Calculated properties

Be₄Si₁₁H₂₁ (P-1) / r2SCAN meta-GGA / average volume per atom: 15.4 Å3/atom